{"formula": "gas-phase protolysis TiCpCl3 + HI → TiCl3I + CpH", "xc": "ωB97M-V//ωB97X-D3(BJ)", "Eckart-barrier tunneling enhancement factor at the highest saddle point at 100 °C": 1.1, "Eckart-barrier tunneling enhancement factor at the highest saddle point at 200 °C": 1.1, "Eckart-barrier tunneling enhancement factor at the highest saddle point at 300 °C": 1, "Eckart-barrier tunneling enhancement factor at the highest saddle point at 400 °C": 1}
{"formula": "protonolysis channel of the gas-phase Ga(CH3)3 + (CH3)3CNH2 reaction leading to Ga((CH3)3CNH)(CH3)2 + CH4", "xc": "ωB97M-V//ωB97X-D3(BJ)", "Eckart-barrier tunneling enhancement factor at the highest saddle point at 100 °C": 7.4, "Eckart-barrier tunneling enhancement factor at the highest saddle point at 200 °C": 3.1, "Eckart-barrier tunneling enhancement factor at the highest saddle point at 300 °C": 2.1, "Eckart-barrier tunneling enhancement factor at the highest saddle point at 400 °C": 1.7}